Task: estimate the GFN1-xTB (tight binding) result for In<sub>4</sub>NAs<sub>3</sub> in R3m.
Answer: volume 24.6 Å^3/atom

Task: estimate the PBEsol result for MgPd<sub>2</sub> in Fd-3m.
Answer: volume 16.6 Å^3/atom

Task: estimate the LDA result for SrAu2MgSn in I-4m2 (on the lattice of SrAu2ZnSn).
Answer: density of states within about 0.2 eV of the Fermi energy 0.538 states/eV per atom

Q: What does HSE06 give for Ti2RhPtIn2 in P-6m2?
A: The volume is 16.8 Å^3/atom.

Task: estimate the DD-RSH-CAM result for ZnAsSe<sub>2</sub>S in P-1.
Answer: calculated minimum direct band gap 2.231 eV

Q: What does r2SCAN give for BaSr<sub>2</sub>Tl<sub>3</sub>S<sub>3</sub>Cl<sub>3</sub> in Cm (+1% biaxial strain in the (001) plane) (remark: without LO-TO splitting)?
A: The highest Γ-point phonon frequency is 216 cm^-1.

Q: What does PBEsol give for YScV<sub>2</sub>O<sub>8</sub> in I-4?
A: The electron effective mass m* is 2.08 m0.

Q: What does SCAN give for Al<sub>2</sub>CS in P-4m2?
A: The volume is 15.2 Å^3/atom.

Task: estimate the PBEsol result for TaVCr<sub>4</sub>Ga<sub>2</sub> in I4/mmm (remark: doubtful).
Answer: density of states within about 0.2 eV of the Fermi energy 1.048 states/eV per atom, spin polarization around the Fermi energy 39.08 %, G<sub>H</sub> 93.37 GPa, polycrystalline Young's modulus (Hill) 238.4 GPa, elastic stiffness c11 249.4 GPa and elastic stiffness c12 120.6 GPa

Task: estimate the r2SCAN result for WN<sub>2</sub> (tungsten dinitride) in Fd-3m (+3.6% biaxial strain in the (001) plane, other dimensions held).
Answer: E<sub>strained</sub> − E<sub>unstrained</sub> 52.60 meV atom⁻¹ and avg. in-plane stress (+ = tension) 8.674 GPa

Task: estimate the optB88-vdW result for MoNi in Pmma (+6.75% shear strain between [001] and [100]).
Answer: calculated E<sub>gap</sub> 0.00 eV

Q: What does SevenNet-l3i5 (machine-learned potential) give for MgZr<sub>4</sub>Ag in P4/mmm?
A: The lowest zone-centre optic mode frequency (negative when imaginary) is 64.56 cm^-1.